Relaxed structures from a DFT study of the reaction O-H* + O-Ge(OH)3* → (O)2Ge(OH)2* + H2O (condensation; following O-H* + GeCl4 → O-GeCl3* + HCl and then O-GeCl3* + H2O → O-GeCl2(OH)* + HCl and then O-GeCl2(OH)* + H2O → O-GeCl(OH)2* + HCl and then O-GeCl(OH)2* + H2O → O-Ge(OH)3* + HCl; the grafted Ge is bonded to one O and two OH of the surface) on hydroxylated α-Al2O3(0001), with 15.3 bridging OH per nm²

They can include metastable forms, forms that only their symmetry keeps from distorting, and reference structures, such as a clean host or a free molecule. Many lattices were held, and may come from another functional. Learned potentials proposed many of the starting structures, and made any amorphous part.

A slab (49 Al, 1 Ge, 23 H and 87 O atoms), relaxed in r2SCAN+rVV10 with the first 35 atoms held:
160
Lattice="12.5758 0 0 -6.2879 10.891 0 0 0 22.5" pbc="T T F"
Al 0.001 0 6
Al 8.085 1.556 6
Al 3.594 3.112 6
Al -0.897 4.668 6
Al 7.187 6.224 6
Al 2.696 7.78 6
Al -1.796 9.335 6
O 11.002 0.59 6.137
O 1.299 1.069 6.137
O 3.871 1.453 6.137
O 6.511 2.146 6.137
O 9.383 2.625 6.137
O -0.621 3.009 6.137
O 2.019 3.702 6.137
O 4.892 4.181 6.137
O 7.464 4.565 6.137
O -2.472 5.258 6.137
O 0.401 5.737 6.137
O 2.972 6.121 6.137
O 5.612 6.814 6.137
O -4.091 7.293 6.137
O -1.519 7.677 6.137
O 1.121 8.369 6.137
O 3.994 8.848 6.137
O 6.565 9.233 6.137
O -3.37 9.925 6.137
O -0.498 10.404 6.137
O 2.074 10.788 6.137
Al 5.39 1.038 7.002
Al 0.899 2.594 7.002
Al 8.984 4.149 7.002
Al 4.492 5.705 7.002
Al 0.001 7.261 7.002
Al -4.49 8.817 7.002
Al 3.594 10.373 7.002
Al 2.695 0.516 7.28
Al 10.778 2.072 7.281
Al 6.292 3.629 7.279
Al 1.797 5.19 7.273
Al -2.695 6.744 7.279
Al 5.391 8.298 7.279
Al 0.898 9.856 7.281
O 4.271 0.073 8.283
O 6.785 0.562 8.278
O 9.599 0.932 8.28
O -0.215 1.621 8.284
O 2.294 2.116 8.282
O 5.106 2.489 8.282
O 7.872 3.175 8.283
O 10.385 3.666 8.284
O 0.614 4.04 8.277
O 3.379 4.73 8.273
O 5.893 5.223 8.277
O 8.706 5.595 8.28
O -1.119 6.291 8.271
O 1.396 6.784 8.271
O 4.214 7.155 8.266
O 6.975 7.843 8.279
O -3.095 8.34 8.274
O -0.288 8.713 8.278
O 2.477 9.404 8.277
O 4.991 9.893 8.274
O -4.776 10.268 8.278
Al 3.597 3.113 9.139
Al -0.901 4.672 9.139
Al 2.699 7.785 9.146
Al 8.086 1.551 9.161
Al 7.199 6.221 9.153
Al -1.802 9.337 9.159
Al 6.286 10.882 9.152
Al 5.386 1.036 9.615
Al 0.893 2.581 9.599
Al 8.985 4.144 9.618
Al 4.512 5.712 9.588
Al -0.016 7.279 9.602
Al -4.49 8.81 9.612
Al 3.585 10.368 9.615
O 0.199 5.623 10.42
O 2.984 6.349 10.403
O 8.355 0.123 10.461
O 11.188 0.47 10.468
O 1.108 0.961 10.474
O 3.851 1.692 10.473
O 6.689 2.036 10.472
O 9.202 2.517 10.478
O -0.6 3.221 10.49
O 2.195 3.612 10.464
O 4.696 4.084 10.471
O 7.464 4.782 10.464
O -2.278 5.138 10.478
O 5.81 6.696 10.453
O 8.308 7.18 10.469
O -1.535 7.893 10.456
O 1.303 8.249 10.464
O 3.809 8.733 10.451
O 6.561 9.445 10.461
O -3.188 9.811 10.464
O -0.693 10.3 10.459
Al 1.793 5.259 11.236
Al 2.692 0.508 11.385
Al 10.785 2.054 11.405
Al 6.293 3.625 11.397
Al -2.686 6.737 11.415
Al 5.385 8.273 11.401
Al 0.896 9.85 11.411
Al 8.059 1.561 11.74
Al 3.576 3.147 11.7
Al -0.902 4.666 11.707
Al 7.166 6.238 11.716
Al 2.683 7.796 11.733
Al -1.798 9.355 11.731
Al 6.251 10.856 11.72
O 4.228 7.295 12.515
O 4.044 0.006 12.608
O 6.91 0.441 12.587
O 9.608 1.096 12.568
O 2.355 2.098 12.6
O 5.082 2.671 12.576
O 7.652 3.091 12.633
O -1.984 3.526 12.625
O 0.697 4.356 12.645
O 3.18 4.711 12.619
O 6.028 5.11 12.594
H 3.939 5.336 12.604
O 8.693 5.758 12.579
O -1.298 6.176 12.573
O 1.585 6.619 12.557
O 6.774 7.756 12.62
H -0.04 7.987 12.635
O -2.934 8.222 12.614
H 7.53 8.367 12.632
O -0.268 8.93 12.604
O 2.281 9.319 12.603
O 5.12 9.745 12.593
H 3.043 9.921 12.642
O -4.763 10.45 12.559
H 4.807 0.608 12.662
O -0.434 1.468 12.661
H 0.424 1.911 12.698
H 8.396 3.718 12.664
H 1.085 3.472 12.779
H 7.155 0.078 13.443
H 6.385 4.849 13.447
H 9.766 1.302 13.49
H 2.632 1.943 13.511
H 5.24 2.904 13.492
H -1.611 3.258 13.469
H 8.823 6.038 13.486
H -0.944 6.283 13.476
H 4.233 7.305 13.482
H -2.579 8.038 13.487
H 5.418 9.444 13.455
H -4.562 10.607 13.481
Ge 1.77 5.584 14.028
O 0.209 6.088 14.861
O 3.031 6.578 14.879
O 2.018 4.033 14.952
H 0.377 6.953 15.254
H 1.309 4.009 15.606
H 3.36 6.04 15.607

A slab (49 Al, 1 Ge, 23 H and 87 O atoms), relaxed in r2SCAN+rVV10 with the first 35 atoms held:
160
Lattice="12.5758 0 0 -6.2879 10.891 0 0 0 22.5" pbc="T T F"
Al 0.001 0 6
Al 8.085 1.556 6
Al 3.594 3.112 6
Al -0.897 4.668 6
Al 7.187 6.224 6
Al 2.696 7.78 6
Al -1.796 9.335 6
O 11.002 0.59 6.137
O 1.299 1.069 6.137
O 3.871 1.453 6.137
O 6.511 2.146 6.137
O 9.383 2.625 6.137
O -0.621 3.009 6.137
O 2.019 3.702 6.137
O 4.892 4.181 6.137
O 7.464 4.565 6.137
O -2.472 5.258 6.137
O 0.401 5.737 6.137
O 2.972 6.121 6.137
O 5.612 6.814 6.137
O -4.091 7.293 6.137
O -1.519 7.677 6.137
O 1.121 8.369 6.137
O 3.994 8.848 6.137
O 6.565 9.233 6.137
O -3.37 9.925 6.137
O -0.498 10.404 6.137
O 2.074 10.788 6.137
Al 5.39 1.038 7.002
Al 0.899 2.594 7.002
Al 8.984 4.149 7.002
Al 4.492 5.705 7.002
Al 0.001 7.261 7.002
Al -4.49 8.817 7.002
Al 3.594 10.373 7.002
Al 2.695 0.516 7.28
Al 10.778 2.072 7.281
Al 6.292 3.629 7.279
Al 1.797 5.19 7.273
Al -2.695 6.745 7.278
Al 5.391 8.298 7.279
Al 0.898 9.856 7.281
O 4.271 0.073 8.283
O 6.785 0.562 8.278
O 9.599 0.932 8.28
O -0.215 1.621 8.284
O 2.294 2.116 8.282
O 5.106 2.489 8.282
O 7.872 3.176 8.283
O 10.385 3.666 8.283
O 0.614 4.039 8.277
O 3.379 4.73 8.272
O 5.893 5.223 8.277
O 8.705 5.595 8.28
O -1.119 6.291 8.27
O 1.396 6.785 8.27
O 4.214 7.155 8.266
O 6.975 7.843 8.279
O -3.095 8.34 8.274
O -0.289 8.713 8.278
O 2.477 9.404 8.277
O 4.991 9.893 8.275
O -4.776 10.268 8.279
Al 3.597 3.112 9.139
Al -0.902 4.672 9.138
Al 2.699 7.785 9.147
Al 8.086 1.551 9.162
Al 7.199 6.221 9.153
Al -1.803 9.337 9.159
Al 6.286 10.882 9.152
Al 5.386 1.037 9.615
Al 0.893 2.581 9.599
Al 8.984 4.143 9.618
Al 4.511 5.712 9.588
Al -0.017 7.28 9.602
Al -4.491 8.81 9.612
Al 3.585 10.368 9.615
O 0.198 5.622 10.419
O 2.984 6.349 10.403
O 8.354 0.123 10.461
O 11.188 0.469 10.467
O 1.108 0.961 10.475
O 3.849 1.692 10.472
O 6.689 2.036 10.472
O 9.202 2.516 10.477
O -0.601 3.221 10.49
O 2.194 3.612 10.462
O 4.696 4.084 10.47
O 7.464 4.783 10.464
O -2.279 5.138 10.477
O 5.809 6.696 10.453
O 8.308 7.18 10.469
O -1.536 7.893 10.456
O 1.303 8.248 10.464
O 3.808 8.733 10.452
O 6.561 9.445 10.462
O -3.189 9.81 10.465
O -0.693 10.301 10.46
Al 1.793 5.259 11.234
Al 2.691 0.507 11.386
Al 10.784 2.054 11.405
Al 6.293 3.625 11.396
Al -2.686 6.737 11.415
Al 5.384 8.272 11.402
Al 0.896 9.849 11.411
Al 8.059 1.561 11.74
Al 3.576 3.146 11.7
Al -0.904 4.666 11.705
Al 7.166 6.238 11.716
Al 2.681 7.793 11.736
Al -1.798 9.355 11.731
Al 6.249 10.856 11.72
O 4.226 7.293 12.516
O 4.043 0.006 12.607
O 6.91 0.441 12.588
O 9.608 1.096 12.567
O 2.353 2.1 12.6
O 5.083 2.669 12.574
O 7.652 3.091 12.632
O -1.985 3.526 12.623
O 0.697 4.354 12.643
O 3.178 4.708 12.619
O 6.027 5.11 12.594
H 3.936 5.335 12.607
O 8.693 5.759 12.58
O -1.298 6.176 12.572
O 1.582 6.615 12.557
O 6.773 7.756 12.62
H -0.04 7.986 12.635
O -2.934 8.222 12.614
H 7.529 8.368 12.633
O -0.268 8.929 12.603
O 2.281 9.317 12.604
O 5.12 9.745 12.594
H 3.044 9.917 12.643
O -4.765 10.452 12.562
H 4.806 0.609 12.661
O -0.436 1.468 12.661
H 0.421 1.912 12.702
H 8.396 3.717 12.662
H 1.086 3.468 12.772
H 7.157 0.077 13.443
H 6.384 4.848 13.446
H 9.77 1.295 13.489
H 2.626 1.956 13.514
H 5.243 2.896 13.491
H -1.618 3.263 13.471
H 8.824 6.039 13.486
H -0.947 6.279 13.477
H 4.232 7.305 13.483
H -2.575 8.038 13.486
H 5.424 9.442 13.454
H -4.567 10.618 13.483
Ge 1.76 5.571 14.024
O 2.011 4.019 14.948
O 0.199 6.076 14.857
O 3.017 6.565 14.88
H 0.371 6.937 15.256
H 1.311 3.999 15.612
H 3.343 6.027 15.61

A slab (49 Al, 1 Ge, 23 H and 87 O atoms), relaxed in r2SCAN+rVV10 with the first 35 atoms held:
160
Lattice="12.5758 0 0 -6.2879 10.891 0 0 0 22.5" pbc="T T F"
Al 0.001 0 6
Al 8.085 1.556 6
Al 3.594 3.112 6
Al -0.897 4.668 6
Al 7.187 6.224 6
Al 2.696 7.78 6
Al -1.796 9.335 6
O 11.002 0.59 6.137
O 1.299 1.069 6.137
O 3.871 1.453 6.137
O 6.511 2.146 6.137
O 9.383 2.625 6.137
O -0.621 3.009 6.137
O 2.019 3.702 6.137
O 4.892 4.181 6.137
O 7.464 4.565 6.137
O -2.472 5.258 6.137
O 0.401 5.737 6.137
O 2.972 6.121 6.137
O 5.612 6.814 6.137
O -4.091 7.293 6.137
O -1.519 7.677 6.137
O 1.121 8.369 6.137
O 3.994 8.848 6.137
O 6.565 9.233 6.137
O -3.37 9.925 6.137
O -0.498 10.404 6.137
O 2.074 10.788 6.137
Al 5.39 1.038 7.002
Al 0.899 2.594 7.002
Al 8.984 4.149 7.002
Al 4.492 5.705 7.002
Al 0.001 7.261 7.002
Al -4.49 8.817 7.002
Al 3.594 10.373 7.002
Al 2.695 0.516 7.279
Al 10.778 2.072 7.281
Al 6.293 3.63 7.279
Al 1.797 5.19 7.273
Al -2.694 6.745 7.278
Al 5.391 8.299 7.281
Al 0.899 9.855 7.281
O 4.274 0.07 8.279
O 6.788 0.562 8.276
O 9.6 0.931 8.281
O -0.215 1.62 8.285
O 2.295 2.112 8.274
O 5.11 2.49 8.277
O 7.871 3.178 8.282
O 10.382 3.666 8.282
O 0.612 4.038 8.277
O 3.382 4.731 8.272
O 5.895 5.228 8.279
O 8.705 5.599 8.279
O -1.119 6.291 8.268
O 1.399 6.783 8.273
O 4.212 7.155 8.273
O 6.973 7.848 8.282
O -3.096 8.342 8.274
O -0.287 8.711 8.277
O 2.478 9.402 8.281
O 4.99 9.893 8.281
O -4.777 10.271 8.282
Al 3.599 3.107 9.129
Al -0.909 4.672 9.143
Al 8.088 1.553 9.159
Al 7.199 6.227 9.153
Al 2.698 7.785 9.157
Al -1.803 9.336 9.158
Al 6.284 10.882 9.16
Al 5.395 1.03 9.61
Al 0.889 2.584 9.589
Al 8.986 4.15 9.616
Al 4.513 5.714 9.593
Al -0.017 7.278 9.599
Al -4.491 8.819 9.615
Al 3.585 10.367 9.621
O 2.217 3.597 10.435
O 0.196 5.62 10.408
O 2.984 6.338 10.424
O 8.352 0.118 10.463
O 11.188 0.479 10.476
O 1.111 0.98 10.484
O 3.869 1.685 10.459
O 6.694 2.037 10.467
O 9.191 2.518 10.469
O -0.607 3.218 10.487
O 4.713 4.084 10.468
O 7.47 4.793 10.466
O -2.276 5.139 10.476
O 5.805 6.707 10.461
O 8.304 7.186 10.469
O -1.538 7.889 10.453
O 1.304 8.238 10.468
O 3.806 8.732 10.466
O 6.569 9.464 10.474
O -3.188 9.816 10.465
O -0.687 10.293 10.453
Al 1.779 5.215 11.214
Al 2.705 0.514 11.395
Al 10.749 2.064 11.397
Al 6.313 3.636 11.391
Al -2.689 6.731 11.408
Al 5.383 8.298 11.405
Al 0.895 9.836 11.412
Al 12.557 0.022 11.735
Al 8.038 1.554 11.739
Al 3.633 3.127 11.683
Al -0.857 4.665 11.722
Al 7.162 6.253 11.716
Al -1.797 9.354 11.727
Al 2.664 7.765 11.757
H 1.645 2.604 12.397
O 4.224 7.297 12.544
O 4.054 0.001 12.598
O 6.901 0.429 12.59
O 9.581 1.098 12.561
O 2.443 2.086 12.619
O 5.13 2.663 12.557
O 7.663 3.096 12.629
O -2.016 3.561 12.603
O 0.725 4.252 12.604
O 3.177 4.662 12.624
O 6.035 5.116 12.6
O 8.687 5.78 12.598
O -1.276 6.204 12.562
O 1.558 6.593 12.57
O 6.768 7.772 12.627
H -0.074 7.971 12.647
O -2.939 8.225 12.606
H 7.52 8.389 12.648
O -0.272 8.921 12.599
O 2.278 9.304 12.612
O 5.137 9.779 12.605
H 3.045 9.902 12.637
O -4.763 10.485 12.59
H 4.816 0.601 12.667
O -0.494 1.51 12.68
H 8.423 3.704 12.654
H 3.907 5.319 12.674
H 0.097 2.258 12.811
H 7.154 0.061 13.442
H 6.417 4.837 13.437
H 9.768 1.268 13.483
H 5.292 2.838 13.483
H -1.75 3.334 13.497
H 8.766 6.137 13.485
H -1.174 6.162 13.523
H 4.299 7.372 13.499
H -2.587 8.077 13.488
H 5.479 9.478 13.452
H -4.547 10.806 13.468
Ge 1.58 5.334 13.85
H 2.282 2.787 14.139
O 2.042 3.427 14.872
O 0.094 5.515 14.894
O 2.788 6.054 14.982
H 1.186 3.141 15.216
H 3.113 5.362 15.566
H 0.338 6.083 15.634

A slab (49 Al, 1 Ge, 23 H and 87 O atoms), relaxed in r2SCAN+rVV10 with the first 35 atoms held:
160
Lattice="12.5758 0 0 -6.2879 10.891 0 0 0 22.5" pbc="T T F"
Al 0.001 0 6
Al 8.085 1.556 6
Al 3.594 3.112 6
Al -0.897 4.668 6
Al 7.187 6.224 6
Al 2.696 7.78 6
Al -1.796 9.335 6
O 11.002 0.59 6.137
O 1.299 1.069 6.137
O 3.871 1.453 6.137
O 6.511 2.146 6.137
O 9.383 2.625 6.137
O -0.621 3.009 6.137
O 2.019 3.702 6.137
O 4.892 4.181 6.137
O 7.464 4.565 6.137
O -2.472 5.258 6.137
O 0.401 5.737 6.137
O 2.972 6.121 6.137
O 5.612 6.814 6.137
O -4.091 7.293 6.137
O -1.519 7.677 6.137
O 1.121 8.369 6.137
O 3.994 8.848 6.137
O 6.565 9.233 6.137
O -3.37 9.925 6.137
O -0.498 10.404 6.137
O 2.074 10.788 6.137
Al 5.39 1.038 7.002
Al 0.899 2.594 7.002
Al 8.984 4.149 7.002
Al 4.492 5.705 7.002
Al 0.001 7.261 7.002
Al -4.49 8.817 7.002
Al 3.594 10.373 7.002
Al 2.696 0.517 7.278
Al 10.777 2.072 7.28
Al 6.292 3.63 7.278
Al 1.797 5.189 7.276
Al -2.694 6.745 7.279
Al 5.391 8.299 7.28
Al 0.898 9.855 7.281
O 4.274 0.068 8.276
O 6.787 0.56 8.273
O 9.598 0.931 8.279
O -0.217 1.622 8.286
O 2.293 2.114 8.273
O 5.108 2.488 8.271
O 7.871 3.179 8.279
O 10.384 3.666 8.281
O 0.611 4.041 8.28
O 3.377 4.734 8.275
O 5.895 5.23 8.274
O 8.705 5.599 8.277
O -1.113 6.288 8.277
O 1.398 6.78 8.281
O 4.21 7.155 8.275
O 6.973 7.849 8.279
O -3.095 8.342 8.273
O -0.283 8.709 8.278
O 2.477 9.401 8.281
O 4.99 9.893 8.279
O -4.777 10.272 8.279
Al 3.599 3.107 9.129
Al -0.905 4.668 9.145
Al 7.197 6.227 9.149
Al 8.084 1.552 9.158
Al 2.697 7.785 9.159
Al -1.798 9.336 9.155
Al 6.284 10.885 9.156
Al 5.392 1.032 9.609
Al 0.89 2.584 9.598
Al 8.982 4.147 9.61
Al 4.51 5.712 9.594
Al -0.01 7.27 9.609
Al -4.489 8.824 9.611
Al 3.583 10.372 9.617
O 3.862 1.683 10.449
O 2.199 3.59 10.449
O 4.716 4.077 10.442
O 2.984 6.352 10.443
O -1.537 7.891 10.449
O -0.688 10.294 10.449
O 8.35 0.117 10.461
O 11.187 0.478 10.471
O 1.108 0.978 10.482
O 6.696 2.037 10.458
O 9.191 2.516 10.463
O -0.61 3.221 10.495
O 7.469 4.795 10.462
O -2.28 5.14 10.466
O 0.215 5.613 10.453
O 5.804 6.708 10.457
O 8.301 7.19 10.463
O 1.306 8.238 10.48
O 3.808 8.739 10.465
O 6.57 9.466 10.469
O -3.19 9.819 10.464
Al 1.823 5.2 11.261
Al 2.7 0.524 11.398
Al 10.744 2.059 11.393
Al 6.309 3.635 11.395
Al -2.699 6.742 11.389
Al 5.392 8.303 11.389
Al 0.891 9.841 11.415
Al 12.558 0.026 11.729
Al 8.034 1.559 11.736
Al 3.633 3.128 11.677
Al -0.892 4.661 11.715
Al 7.158 6.248 11.714
Al -1.801 9.361 11.723
Al 2.679 7.787 11.755
O 5.141 2.669 12.531
O -1.292 6.217 12.541
O 4.058 0.005 12.594
O 6.898 0.434 12.584
O 9.577 1.09 12.556
O 7.669 3.101 12.62
O -2.044 3.558 12.601
H 8.431 3.704 12.649
O 3.163 4.66 12.555
O 6.028 5.12 12.588
H 3.898 5.301 12.627
O 8.688 5.79 12.594
O 1.569 6.631 12.626
O 4.233 7.308 12.55
O 6.769 7.773 12.621
O -2.944 8.233 12.601
H 7.524 8.388 12.645
O -0.278 8.935 12.599
O 2.281 9.314 12.619
O 5.144 9.779 12.602
H 3.034 9.929 12.64
O -4.767 10.49 12.593
H 4.822 0.604 12.656
O -0.503 1.51 12.669
O 2.501 2.059 12.651
H 1.708 2.617 12.671
O 0.641 4.26 12.719
H -0.094 7.988 12.676
H 0.097 2.245 12.819
H 7.136 0.078 13.444
H 6.361 4.826 13.44
H 5.513 9.493 13.442
H 9.761 1.268 13.478
H 5.218 2.796 13.481
H -1.757 3.309 13.483
H -1.381 6.196 13.502
H 8.74 6.157 13.479
H 4.386 7.481 13.48
H -2.6 8.102 13.489
H -4.566 10.833 13.466
Ge 1.232 5.474 13.898
H 3.247 2.297 14.202
O -0.147 6.079 14.87
O 3.717 2.715 14.967
H 2.88 4.307 15.038
O 2.268 5.05 15.237
H 3.562 2.144 15.725
H 0.076 5.955 15.8

A slab (49 Al, 1 Ge, 21 H and 86 O atoms), relaxed in r2SCAN+rVV10 with the first 35 atoms held:
157
Lattice="12.5758 0 0 -6.2879 10.891 0 0 0 22.5" pbc="T T F"
Al 0.001 0 6
Al 8.085 1.556 6
Al 3.594 3.112 6
Al -0.897 4.668 6
Al 7.187 6.224 6
Al 2.696 7.78 6
Al -1.796 9.335 6
O 11.002 0.59 6.137
O 1.299 1.069 6.137
O 3.871 1.453 6.137
O 6.511 2.146 6.137
O 9.383 2.625 6.137
O -0.621 3.009 6.137
O 2.019 3.702 6.137
O 4.892 4.181 6.137
O 7.464 4.565 6.137
O -2.472 5.258 6.137
O 0.401 5.737 6.137
O 2.972 6.121 6.137
O 5.612 6.814 6.137
O -4.091 7.293 6.137
O -1.519 7.677 6.137
O 1.121 8.369 6.137
O 3.994 8.848 6.137
O 6.565 9.233 6.137
O -3.37 9.925 6.137
O -0.498 10.404 6.137
O 2.074 10.788 6.137
Al 5.39 1.038 7.002
Al 0.899 2.594 7.002
Al 8.984 4.149 7.002
Al 4.492 5.705 7.002
Al 0.001 7.261 7.002
Al -4.49 8.817 7.002
Al 3.594 10.373 7.002
Al 2.696 0.518 7.278
Al 10.778 2.073 7.28
Al 6.291 3.629 7.278
Al 1.797 5.188 7.276
Al -2.694 6.744 7.278
Al 5.391 8.299 7.279
Al 0.899 9.856 7.281
O 4.275 0.068 8.278
O 6.788 0.561 8.278
O 9.598 0.933 8.281
O -0.216 1.623 8.283
O 2.295 2.114 8.274
O 5.109 2.488 8.276
O 7.871 3.177 8.283
O 10.382 3.667 8.281
O 0.612 4.043 8.277
O 3.377 4.733 8.277
O 5.891 5.225 8.276
O 8.702 5.597 8.278
O -1.116 6.289 8.275
O 1.398 6.784 8.279
O 4.21 7.155 8.273
O 6.972 7.846 8.277
O -3.094 8.339 8.274
O -0.284 8.711 8.279
O 2.478 9.404 8.281
O 4.99 9.895 8.277
O -4.775 10.267 8.275
Al 3.599 3.106 9.141
Al -0.903 4.668 9.145
Al 7.192 6.223 9.146
Al 8.086 1.553 9.162
Al 2.698 7.786 9.154
Al -1.8 9.337 9.154
Al 6.289 10.885 9.152
Al 5.39 1.034 9.612
Al 0.892 2.581 9.601
Al 8.98 4.145 9.614
Al 4.501 5.707 9.596
Al -0.008 7.275 9.602
Al -4.49 8.82 9.606
Al 3.589 10.377 9.615
O 2.192 3.59 10.449
O 0.206 5.63 10.446
O 2.979 6.353 10.439
O 8.358 0.123 10.467
O 11.189 0.482 10.47
O 1.115 0.959 10.461
O 3.864 1.682 10.457
O 6.692 2.035 10.471
O 9.199 2.521 10.475
O -0.606 3.235 10.482
O 4.697 4.077 10.46
O 7.461 4.788 10.465
O -2.286 5.139 10.472
O 5.801 6.703 10.453
O 8.296 7.185 10.459
O -1.534 7.889 10.454
O 1.307 8.249 10.476
O 3.812 8.741 10.46
O 6.566 9.457 10.458
O -3.183 9.812 10.459
O -0.685 10.294 10.457
Al 1.803 5.204 11.261
Al 2.703 0.51 11.389
Al 10.78 2.074 11.401
Al 6.285 3.625 11.394
Al -2.71 6.739 11.382
Al 5.397 8.301 11.382
Al 0.898 9.848 11.415
Al 12.558 0.021 11.721
Al 8.057 1.565 11.739
Al 3.564 3.128 11.706
Al -0.89 4.672 11.717
Al 7.15 6.239 11.707
Al 2.695 7.801 11.743
Al -1.796 9.35 11.721
O -1.307 6.232 12.55
O 4.243 7.309 12.544
O 6.912 0.435 12.589
O 9.608 1.109 12.572
O -0.413 1.541 12.632
O 2.424 2.014 12.586
O 5.092 2.674 12.571
O 7.65 3.093 12.633
O -2.01 3.557 12.633
O 3.134 4.679 12.569
O 6.023 5.113 12.596
H 3.879 5.309 12.633
O 8.679 5.783 12.597
O 1.593 6.676 12.624
O 6.77 7.766 12.615
H -0.09 7.957 12.575
O -2.954 8.231 12.594
H 7.522 8.385 12.624
O -0.27 8.91 12.607
O 2.294 9.326 12.616
O 5.144 9.778 12.598
H 3.044 9.945 12.639
O -4.766 10.436 12.564
O -2.222 10.874 12.612
H 4.827 0.588 12.659
H 0.36 2.132 12.675
H 8.401 3.71 12.675
O 0.626 4.336 12.701
H 7.163 0.085 13.448
H -1.576 3.243 13.433
H 6.396 4.837 13.438
H 5.513 9.493 13.438
H 9.761 1.341 13.489
H 2.764 1.786 13.455
H 5.243 2.922 13.484
H -1.451 6.117 13.495
H 8.716 6.168 13.475
H 4.399 7.496 13.47
H -2.62 8.089 13.483
H -4.592 10.687 13.472
Ge 1.294 5.478 13.869
H 0.018 7.165 14.724
O 0.048 6.224 14.945
O 2.37 4.873 15.132
H 1.968 5.146 15.968

A slab (49 Al, 1 Ge, 21 H and 86 O atoms), relaxed in r2SCAN+rVV10 with the first 35 atoms held:
157
Lattice="12.5758 0 0 -6.2879 10.891 0 0 0 22.5" pbc="T T F"
Al 0.001 0 6
Al 8.085 1.556 6
Al 3.594 3.112 6
Al -0.897 4.668 6
Al 7.187 6.224 6
Al 2.696 7.78 6
Al -1.796 9.335 6
O 11.002 0.59 6.137
O 1.299 1.069 6.137
O 3.871 1.453 6.137
O 6.511 2.146 6.137
O 9.383 2.625 6.137
O -0.621 3.009 6.137
O 2.019 3.702 6.137
O 4.892 4.181 6.137
O 7.464 4.565 6.137
O -2.472 5.258 6.137
O 0.401 5.737 6.137
O 2.972 6.121 6.137
O 5.612 6.814 6.137
O -4.091 7.293 6.137
O -1.519 7.677 6.137
O 1.121 8.369 6.137
O 3.994 8.848 6.137
O 6.565 9.233 6.137
O -3.37 9.925 6.137
O -0.498 10.404 6.137
O 2.074 10.788 6.137
Al 5.39 1.038 7.002
Al 0.899 2.594 7.002
Al 8.984 4.149 7.002
Al 4.492 5.705 7.002
Al 0.001 7.261 7.002
Al -4.49 8.817 7.002
Al 3.594 10.373 7.002
Al 2.696 0.518 7.279
Al 10.778 2.072 7.28
Al 6.29 3.628 7.279
Al 1.798 5.189 7.276
Al -2.693 6.744 7.277
Al 5.39 8.299 7.278
Al 0.899 9.856 7.281
O 4.274 0.072 8.282
O 6.786 0.563 8.278
O 9.598 0.933 8.28
O -0.215 1.621 8.279
O 2.295 2.115 8.282
O 5.106 2.49 8.283
O 7.871 3.177 8.284
O 10.381 3.669 8.278
O 0.615 4.043 8.279
O 3.379 4.73 8.278
O 5.891 5.221 8.276
O 8.703 5.596 8.277
O -1.118 6.291 8.272
O 1.397 6.783 8.276
O 4.21 7.152 8.272
O 6.976 7.845 8.275
O -3.09 8.341 8.273
O -0.283 8.712 8.28
O 2.476 9.403 8.278
O 4.991 9.894 8.272
O -4.773 10.269 8.276
Al -0.902 4.671 9.137
Al 7.193 6.221 9.139
Al 6.286 10.886 9.147
Al 8.085 1.552 9.164
Al 3.597 3.108 9.155
Al 2.697 7.783 9.153
Al -1.795 9.34 9.157
Al 5.389 1.04 9.62
Al 0.894 2.584 9.599
Al 8.981 4.143 9.613
Al 4.498 5.705 9.595
Al -0.006 7.279 9.604
Al -4.482 8.818 9.601
Al 3.583 10.372 9.612
O 0.195 5.64 10.442
O 2.973 6.338 10.437
O 5.811 6.7 10.442
O 3.813 8.734 10.442
O 6.567 9.452 10.445
O 8.356 0.125 10.464
O 11.187 0.472 10.464
O 1.107 0.962 10.47
O 3.861 1.693 10.478
O 6.69 2.042 10.476
O 9.198 2.521 10.476
O -0.619 3.219 10.462
O 2.2 3.599 10.464
O 4.693 4.085 10.478
O 7.468 4.789 10.467
O -2.287 5.139 10.476
O 8.318 7.184 10.454
O -1.526 7.89 10.459
O 1.312 8.241 10.478
O -3.18 9.811 10.46
O -0.684 10.298 10.462
Al 1.781 5.221 11.29
Al 2.697 0.512 11.373
Al 10.78 2.062 11.394
Al 6.284 3.636 11.403
Al -2.682 6.744 11.39
Al 5.402 8.291 11.371
Al 0.91 9.842 11.423
Al 8.054 1.571 11.744
Al 3.571 3.17 11.738
Al -0.894 4.662 11.697
Al 7.192 6.247 11.689
Al 2.713 7.79 11.735
Al -1.784 9.362 11.728
Al 6.251 10.863 11.716
H 4.55 6.392 12.534
O -4.763 10.438 12.544
O 4.05 0.006 12.608
O 6.919 0.439 12.591
O 9.607 1.111 12.566
O 2.374 2.047 12.61
O 5.092 2.68 12.588
O 7.641 3.104 12.635
O -1.988 3.542 12.633
O 0.657 4.328 12.577
O 6.019 5.16 12.568
O 8.702 5.793 12.612
O -1.274 6.205 12.589
O 4.28 7.33 12.558
O 6.805 7.771 12.586
O -2.921 8.229 12.613
H 7.549 8.396 12.593
O -0.262 8.936 12.609
O 2.313 9.316 12.6
O 5.119 9.741 12.571
H 3.067 9.929 12.634
H 4.815 0.606 12.657
O -0.44 1.472 12.655
H 0.418 1.911 12.722
H 1.044 3.456 12.725
H 8.386 3.725 12.695
O 3.139 4.66 12.662
O 1.62 6.655 12.659
H -0.065 7.991 12.709
H -1.561 3.238 13.441
H 5.383 9.396 13.428
H 7.154 0.085 13.454
H 9.771 1.314 13.487
H 2.728 1.767 13.461
H 5.276 2.924 13.496
H 6.275 4.954 13.47
H -1.557 5.989 13.48
H 8.684 6.243 13.461
H -2.528 8.077 13.477
H -4.569 10.569 13.472
Ge 2.324 5.615 13.909
H 3.982 7.027 14.425
O 3.463 6.423 14.988
O 1.327 4.807 15.123
H 1.68 5.084 15.978
